Computed values

When AgAlSe2 (P3m1, no. 156) (+1.5% uniaxial strain along [1-100], other dimensions held) is calculated with r2SCAN, the energy relative to the unstrained cell is 1.549 meV/atom and the uniaxial stress, positive in tension is 1.512 GPa.

We ran PET-OMat-S (machine-learned potential) on CdAs2 (I4122) (-2.4% uniaxial strain along [110]) and found that its energy relative to the unstrained cell is 2.208 meV/atom and its uniaxial stress, positive in tension is -1.111 GPa.